* orthorhombic Ga<sub>5</sub>Al<sub>2</sub>N<sub>7</sub> [Imm2], Imm2 order with 43% unlike pairs: PBEsol volume 11 Å³/atom
* MgAl2GeO6 [R-3]: r2SCAN+rVV10 median energy of the optical transitions 13.13 eV
* tetragonal ZrPd<sub>5</sub>Ga [P4/mmm]: LDA volume 15 Å³/atom
* monoclinic AgMoP<sub>2</sub>S<sub>6</sub> [P2/c]: rSCAN density of states within about 0.4 eV of the Fermi level 0.178 states/eV per atom
* Hg4SeS3 [Cmmm], on the lattice of Pb4SeS3: r2SCAN density of states within about 0.2 eV of the Fermi level 0.623 states/eV per atom
* orthorhombic BaPb<sub>2</sub>Hf<sub>3</sub>O<sub>9</sub> [Cmmm]: r2SCAN volume 14 Å³/atom
* Nb, +1.6% biaxial strain in the (110) plane: GFN1-xTB (tight binding) energy relative to the unstrained cell 4.572 meV/atom, mean in-plane stress, positive in tension 1.964 GPa
* cubic KBa<sub>2</sub>O<sub>6</sub>Br [Fm-3m]: PBEsol Poisson's ratio (Hill average) 0.306, longitudinal speed of sound in a polycrystal 5.036 km/s, transverse speed of sound in a polycrystal 2.663 km/s, elastic Debye temperature 360.9 K